First-principles data

Task: estimate the MS-B86bl result for substitutional K on the Sr site (KSr) in O4SrW (space group C2/c, No. 15) (1 out of 4) (remark: doubtful: it includes the strain energy of another functional's geometry).
Answer: substitution energy E_sub 5.45 eV

Q: What does AM05 give for substitutional As on the Mo site (AsMo) (site 1 of 2) in MoN (space group P31c, No. 159) (1 out of 24) (remark: doubtful: it includes the strain energy of another functional's geometry)?
A: The substitution energy E_sub is 4.49 eV.

Task: estimate the DFT-HSE06 result for substitutional Te on the S site (TeS) (site 3 of 8) in Cd5Hg3S8 (space group P3m1, No. 156) (1 out of 24) (remark: doubtful: it includes the strain energy of another functional's geometry).
Answer: substitution energy E_sub 0.26 eV

Q: What does PET-OMat-S (machine-learned potential) give for Ti substituting for V (14-fold site) in V2Ru3Fe3 (space group R3m) (1 in 8)?
A: The substitution energy E_sub is -0.63 eV.